Calculated properties

Within optB86b-vdW, MgBr₂ stacked parallel on ZrSe₂ at the halfway registry between AbC AbC and AbC BcA (stacking order: bottom → top, anions: uppercase, in-plane lattices: strained to match) (remark: not checked against measurements; sensitive to the choice of valence shells) is found to have an energy relative to AbC AbC stacking of 18.29 meV per unit cell and an interlayer spacing between the facing atomic planes of 3.297 Å.

An In atom (bonded to 5 O; 2.72 Å from the defect) at interstitial H (charge -1; as a hydroxyl; nearest metals In at 2.6 Å, In at 2.7 Å, Ga at 2.7 Å, In at 2.8 Å and In at 3.0 Å) in non-crystalline In–Ga–Zn oxide with [In]:[Ga]:[Zn] = 2:1:2 was studied in DFT-r2SCAN (remark: such values missed their lab check, which had only other elements; a learned potential made the glass; it may ionize in a larger cell; metals trap two of the electrons, and in HSE06 such forms are almost never as stable as charge +1; includes a lasting rearrangement of the glass), where its quadrupole coupling C_Q of ¹¹⁵In equals 270 MHz and its field-gradient asymmetry η equals 0.68.

Within ωB97M-V//r2SCAN+rVV10, the ligand transfer F* + SiCl(CH3)3 → Cl* + SiF(CH3)3, which hands Cl to a top Si atom (originally bonded to 3 N and 1 F) on β-Si₃N₄(0001) (θ_F = 6.0 nm⁻², θ_NH = 6.0 nm⁻²) (cell area 1.50 nm²) (remark: not checked against measurements) is found to have an adsorption energy before reaction (negative if bound) of -0.49 eV, a reaction energy (from the separated reactants to the separated products) of 0.22 eV, a reaction energy (from the separated reactants to the adsorbed products, before desorption) of -0.39 eV and a desorption energy of the gaseous product of 0.62 eV.

Within HSE06 ΔSCF on r2SCAN+rVV10 geometries, a C atom (in C6H14N; bonded to 3 H and C; one of 4 alike) of the adsorbed product of the step SiH3(NiPr2) → SiH3* + NiPr2* on bare InAs(110) (coverage 0.64 per nm²) (remark: its lab check passed, but had no case like this; the product may have lower forms) is found to have a core-level C 1s binding energy (from the vacuum level of the adsorbate-free surface, calibrated to one measured line) of 288.76 eV.